DFT results

At the HSE06 level, hexagonal Sc2Co3Ga(10-10) surface in P63/mmc, no. 194 (film 12.9 angstroms in thickness) shows a work function of 3.48 eV.
According to r2SCAN, the (110) surface of MgNi2Al in Fm-3m (10.3 Å film) has a work function of 4.34 eV.
At the PBEsol level, I substituting for Se (3-fold site) in a sheet of Bi2Sb2Se3Te3 (1 in 6) (remark: doubtful) shows a work function of 4.33 eV.
According to r2SCAN, the (10-10) surface of Sc6IrSb2 in P-62m (6.6 Å film) has a work function of 3.26 eV.
According to r2SCAN, a slab model of the (11-20) surface of CuFeSb (≈8 Å thick, Cu → Au substitution at the outermost Cu sites) has a work function of 4.63 eV.
According to PBEsol, a slab model of the (101) surface of Pt4AgCu5 (~8 Å thick ({501} of the parent tetragonal lattice)) has a work function of 4.98 eV.
According to HISS, rhombohedral Ag4Sn2Se5(10-11) surface in R-3m, no. 166 (film 3.6 angstroms in thickness) has a work function of 5.95 eV.
At the BLYP level, cubic TiW2Mn(110) surface in F-43m, no. 216 (film 4.3 angstroms in thickness) shows a work function of 3.65 eV.
According to PBEsol, tetragonal Ti2Ru3Al(110) surface in P4/mmm, no. 123 (film 8.6 angstroms in thickness) has a work function of 4.64 eV.
At the TASK level, cubic TiRuIrAl(110) surface in F-43m, no. 216 (film 10.7 angstroms in thickness) (remark: doubtful) shows a work function of 4.24 eV.
According to r2SCAN+SOC, trigonal YCu2As2(11-20) surface in P-3m1, no. 164 (film 6.0 angstroms in thickness) has a work function of 4.39 eV.
According to MS-PBEl, monoclinic Ag4Cu(001) surface in C2/c, no. 15 (film 9.2 angstroms in thickness) has a work function of 4.42 eV.
At the r2SCAN level, trigonal ordered Zr0.75Ti0.25As(11-20) surface in P3m1, no. 156 (film 9.3 angstroms in thickness) shows a work function of 3.99 eV.
According to r2SCAN+SOC, tetragonal LuPb2(101) surface in I4/mmm, no. 139 (film 10.9 angstroms in thickness) has a work function of 3.77 eV.
At the vdW-DF-cx level, a slab model of the (10-10) surface of Ag2CrO2 (≈10 Å thick, Ag → Au substitution at the outermost Ag sites) (remark: doubtful) shows a work function of 4.91 eV.
According to HSEsol, orthorhombic SrCaPdGa(110) surface in Amm2, no. 38 (film 10.7 angstroms in thickness) has a work function of 3.07 eV.